SnHgS2(110) in P-1 (9.2 Å slab) was studied in r2SCAN+SOC, where its work function equals 4.85 eV. Within GGA-PBEsol, RbIn4I5(110) in I4/m (7.7 Å slab) is found to have an electron affinity of 2.85 eV. The (010) surface of CuBiS2 in Fdd2 (9.7 Å film) was studied in r2SCAN+D4 (remark: doubtful: the cells may differ in a second way, such as a distortion that only some of them made, so their differences needn't come from the stated change), where its surface energy equals 0.29 J/m2. Within r2SCAN meta-GGA, the V(Zn)^{0} defect (site 3 of 5) in Mg2HgZn5S8 in P3m1 (supercell size: 64 atoms) (remark: doubtful) is found to have a net spin moment of the cell of 0.233 μB and a largest spin moment on one atom of 0.224 μB.